First-principles data

SrAu₂InGa (space group P4/nmm, tetragonal)
functional: DFT (r2SCAN)
states at the Fermi level: 0.42 per eV per atom